DFT results

| crystal | space group | theory | remark | energy of formation [eV/atom] |
|---|---|---|---|---|
| In$_6$Ga$_2$Mn | P$\bar{6}$2m, No. 189 | MACE-MPA-0 (machine-learned potential) | doubtful: it relaxed to a cell whose proportions differ from the given one's by over 8% | 0.08 |
| PdRuSi | F$\bar{4}$3m, No. 216 | RPA@r2SCAN | - | -0.35 |
| CuAuLa$_2$Ge$_2$ | P3m1, No. 156 | AM05 | - | -0.77 |
| Sr8N4Se | F-43m | r2SCAN+D3(BJ)-ATM | - | -0.90 |
| ordered Sc$_2$Hf$_{0.5}$Zr$_{0.5}$N$_2$ | C2/m, No. 12 | HSE06 | - | -1.60 |
| IrRbSe$_2$ | R$\bar{3}$m, No. 166 | PBEsol | - | -0.61 |
| V$_3$N$_2$ | R$\bar{3}$c, No. 167 | rSCAN | - | -1.20 |
| Mg$_4$GeSe$_5$ | I4/m, No. 87 | LDA | - | -1.07 |
| ordered BeSiP$_{0.5}$Sb$_{1.5}$ | C2, No. 5 | PET-OMat-S (machine-learned potential) | - | -0.01 |
| PtBr2ClI | C2/m | LDA | doubtful: it includes the strain energy of another functional's geometry | -0.58 |
| D022 TaNi3 | I4/mmm | LDA | - | -0.40 |
| HfZrCo2As2 | P-4m2 | HSE06 | - | -0.82 |